Simulation summary

heavily Se-doped Si$_3$Ge (P-4m2) with 2.08% substitution on the Si sublattice (7.5×10²⁰ cm⁻³), ordered alloy, periodic array of neutral dopants, site beside 2 Si and 2 Ge, at the undoped r2SCAN lattice, a competing form, moved to the site beside 4 Si, site symmetry -42m
functional: r²SCAN
remark: not checked against measurements
ΔE relative to the preferred form with site symmetry mm2: 0.27 eV
mean NN distance d$_{NN}$ of Se: 2.548 Å
magnitude of the Se off-centring from the lattice site: 0.00 Å

gallium antimonide [F$\bar{4}$3m], Fe_Ga substitutional defect at a 90° Shockley partial with Ga core, Burgers vector 1/6⟨112⟩, line along ⟨110⟩, glide plane (111), core structure: glide set, with the double-period reconstruction, one defect per 17.3 Å of line
functional: r²SCAN
remark: this method missed its lab check in Si
binding energy to the dislocation in charge state 0 (positive = attractive): 0.16 eV

regular N atom (as a self-trapping site) near the interface of SiO2 on Si3N4, 3.1 Å into the amorphous Si3N4 from interface 1, at a site bonded to 3 Si
functional: r²SCAN
remark: one site in one model; the same calculation in HSE06 missed its lab check
U_eff = E(q+1) + E(q−1) − 2E(q) at q = -1: 0.68 eV

Hf diffusion along the Σ7 (21-30)[0001] symmetric tilt grain boundary in hcp Ru
functional: RPBE
remark: the same calculation in r2SCAN missed its lab check
migration energy of the Hf–vacancy pair on Ru sites along [4$\bar{5}$10]: 3.54 eV
migration activation energy E$_m$ of interstitial(cy) Hf parallel to [4$\bar{5}$10]: 4.38 eV

Y/Cl co-substituted polar orthorhombic ZrO$_2$, Y at 6.25% of the cation sublattice and Cl at 3.12% of the anion sublattice, stress-free, one quasi-random Zr30Y2O62Cl2 cell, uniform polarization reversal with oxygen crossing the cation planes, through Pbcm
functional: r2SCAN+rVV10
remark: this method missed its lab check; real films switch at far lower fields
intrinsic E$_c$ from the steepest slope of the path (forward): 12.0 MV/cm
homogeneous-switching coercive field from the path's steepest slope, backward: 11.8 MV/cm

reaction SiH3CH3* → CH3* + SiH3* on Ni/Si-terminated NiSi(111) precovered with 1.9 Me-amd per nm², 1.54 nm² cell, Me-amd: N,N'-dimethylacetamidinate
functional: harmonic transition-state theory on rev-vdW-DF2
remark: this method missed its lab check on clean surfaces' barriers; the layer rearranges into a higher form than its reference, and a lower one may exist; the barrier may be too high, as the path starts above the reactants' lowest state; the search may have missed a lower arrangement of the layer; only an estimate, as no saddle converged
lg(k$_{rev}$/s⁻¹) at 300 °C, site-normalised, unit coverages: -8.8

amorphous In-Ga-Zn oxide (In:Ga:Zn = 2:1:3), Zn atom (bonded to 4 O; 3.84 Å from the defect) at an O vacancy holding one H (charge +1; as H on metal; the missing O was bonded to 3 In and 1 Zn; nearest metals In at 2.0 Å, Zn at 2.3 Å, In at 2.4 Å, In at 2.5 Å and Zn at 2.8 Å)
functional: HSE06 on r2SCAN geometries
remark: such values missed their lab check; a learned potential made the glass
electric quadrupole interaction constant C_Q(⁶⁷Zn): 44.0 MHz

ordered Ga$_{0.875}$Al$_{0.125}$As [F$\bar{4}$3m], Mg in an interstitial position, an ordered alloy
functional: DD-RSH-CAM + a hydrogenic model with r2SCAN's band mass
remark: a lower state may be missing; spin-orbit coupling matters here, and is left out; this method missed its lab check
(2+/1+) level relative to the valence band maximum: 1.68 eV
(2+/1+) level's depth below the conduction band minimum: 0.03 eV
(1+/0) level relative to the valence band maximum: 1.71 eV
(1+/0) level's depth below the conduction band minimum: 0.00 eV